formula; case; theory; surface energy σ [J/m²]
ThCr2Si2-type LaIr₂Si₂; (0 0 1) face; r2SCAN+rVV10; 1.6